Within r²SCAN, intermetallic CaCu [Cmcm] is found to have a D(E) averaged from about 0.2 eV below to about 0.2 eV above E_F of 0.518 states/eV per atom and an average Fermi velocity of 5.789 10⁵ m/s. potassium rhodium phosphide (KRh2P2) [I4/mmm] was studied in WC, where its D(E) averaged from about 0.2 eV below to about 0.2 eV above E_F equals 0.314 states/eV per atom. Within r2SCAN+SOC, hafnium silver zinc nitride (Hf4AgZnN2) [P-6m2] is found to have a D(E) averaged from about 0.2 eV below to about 0.2 eV above E_F of 0.404 states/eV per atom. Within GW (G0W0@PBEsol), VGeAs [I4mm] is found to have a D(E) averaged from about 0.2 eV below to about 0.2 eV above E_F of 0.557 states/eV per atom and an average Fermi velocity of 4.311 10⁵ m/s.